Computed values

| Formula | Symmetry | Method | Compression modulus [GPa] |
|---|---|---|---|
| Ag2NiVS4 | No. 111 | DFT-r2SCAN | 32 |
| BiInSe3 | No. 160 | r²SCAN+rVV10 | 35 |
| Ca4LaPd5 | No. 123 | DFT-r2SCAN | 61 |
| Ni5AuTe8 | No. 216 | DFT-r2SCAN | 79 |